Within PBEsol (partly with r2SCAN force constants) + T-matrix and Boltzmann transport, a chlorine interstitial ($\mathrm{Cl_{i}}$) in wurtzite AlN (charge +1, no free-carrier scattering, 1e20 defects/cm³, averaged over directions) (remark: the same calculation in r2SCAN missed its lab check on dopants that give free carriers; the defect's scattering is probably a little low) is found to have a κ$_L$ (300 K, massless defect, IFC perturbation only) of 150 W/m·K.
Within PBEsol (partly with r2SCAN force constants) + T-matrix and Boltzmann transport, a platinum atom occupying a silicon lattice site ($\mathrm{Pt_{Si}}$) in β-SiC (charge +2, no free-carrier scattering) (remark: the same calculation in r2SCAN missed its lab check on dopants that give free carriers; the defect's scattering is probably a little low; from a small supercell, whose images affect the defect strongly) is found to have a lattice contribution to the thermal conductivity at room temperature with 1 × 10¹⁷ defects per cm³ of 478 W/m·K, a k$_L$ (300 K, defect conc. 1e18 cm⁻³) of 451 W/m·K, a 300 K lattice thermal conductivity at a defect density of 1E19 cm-3 of 350 W/m·K and a lattice thermal conductivity (LTC) with 1 × 10^20 defects/cm^3 at room temperature of 156 W/m·K.
Au on C's site in C (Fd-3m) (neutral, 3 unpaired electrons, 1e20 defects/cm³) was studied in r2SCAN + T-matrix and Boltzmann transport (remark: this method missed its lab check; leaves out scattering by the defect's spin or reorientation), where its phonon thermal conductivity at room temperature with the defect's mass mismatch but unchanged force constants equals 491 W/m·K and its lattice thermal conductivity at room temperature with defect scattering from force-constant changes only equals 867 W/m·K.
Within PBEsol (partly with r2SCAN force constants) + T-matrix and Boltzmann transport, a substitutional yttrium atom ($\mathrm{Y_{Ge}}$) in diamond-cubic Ge (Fd-3m) (charge -1, Y relaxed off the site, no free-carrier scattering) (remark: the same calculation in r2SCAN missed its lab check on dopants that give free carriers; from a small supercell, whose images affect the defect strongly; the host's gap nearly or wholly closes in this functional; rough, as an atom is too loosely held to be harmonic; rough, as it relaxed to another structure than r2SCAN's; that move may be an artifact of one k-point; rough, as its distortion may be an artifact of one k-point) is found to have a lattice contribution to the thermal conductivity at room temperature with 1 × 10¹⁷ defects per cm³ of 49.4 W/m·K, a k$_L$ (300 K, defect conc. 1e18 cm⁻³) of 46.3 W/m·K, a 300 K lattice thermal conductivity at a defect density of 1E19 cm-3 of 34.6 W/m·K and a lattice thermal conductivity (LTC) with 1 × 10^20 defects/cm^3 at room temperature of 16.0 W/m·K.
A phosphorus atom occupying an aluminum lattice site ($\mathrm{P_{Al}}$) in sapphire (Al$_2$O$_3$) (charge -2, P relaxed off the site, no free-carrier scattering, 1e20 defects/cm³) was studied in HSE06 (partly with r2SCAN force constants) + T-matrix and Boltzmann transport (remark: the same calculation in r2SCAN missed its lab check on dopants that give free carriers; the defect's scattering is probably a little low), where its lattice thermal conductivity perpendicular to the c axis at room temperature equals 24.9 W/m·K and its lattice contribution to the thermal conductivity in the c direction at room temperature equals 25.5 W/m·K.
A titanium atom occupying an aluminum lattice site ($\mathrm{Ti_{Al}}$) in cubic AlP (charge +1, no free-carrier scattering, 1e20 defects/cm³) was studied in PBEsol (partly with r2SCAN force constants) + T-matrix and Boltzmann transport (remark: the same calculation in r2SCAN missed its lab check on dopants that give free carriers; the defect's scattering is probably a little low), where its lattice thermal conductivity at room temperature with defect scattering from force-constant changes only equals 52.8 W/m·K.
Within r2SCAN + T-matrix and Boltzmann transport, a tantalum atom occupying an indium lattice site ($\mathrm{Ta_{In}}$) in cubic InAs (F-43m) (charge +2, no free-carrier scattering) (remark: this method missed its lab check on dopants that give free carriers; the defect's scattering is probably a little low; the change in the bonds probably reaches beyond the atoms calculated; the host's gap nearly or wholly closes in this functional) is found to have a lattice contribution to the thermal conductivity at room temperature with 1 × 10¹⁷ defects per cm³ of 24.1 W/m·K, a k$_L$ (300 K, defect conc. 1e18 cm⁻³) of 23.9 W/m·K, a 300 K lattice thermal conductivity at a defect density of 1E19 cm-3 of 21.8 W/m·K, a lattice thermal conductivity (LTC) with 1 × 10^20 defects/cm^3 at room temperature of 13.6 W/m·K and a κ$_{ph}$ (T = 300 K, n$_{def}$ = 1 × 10²¹ cm⁻³) of 5.75 W/m·K.
Within PBEsol (partly with r2SCAN force constants) + T-matrix and Boltzmann transport, Fe on In's site in ZnInGaO4 (R3m) (ordered model, charge +2, 3 unpaired electrons, no free-carrier scattering, 1e20 defects/cm³, averaged over directions) (remark: the same calculation in r2SCAN missed its lab check on dopants that give free carriers; the defect's scattering is probably a little low; leaves out scattering by the defect's spin or reorientation; the change in the bonds probably reaches beyond the atoms calculated; the real, disordered material conducts heat much less well) is found to have a lattice contribution to thermal conductivity at room temperature including boundary scattering with L$_b$ = 20 nm of 4.57 W/m·K, a lattice contribution to thermal conductivity at room temperature including boundary scattering with L$_b$ = 100 nm of 7.51 W/m·K and a lattice contribution to thermal conductivity at room temperature including boundary scattering with L$_b$ = 1000 nm of 12.5 W/m·K.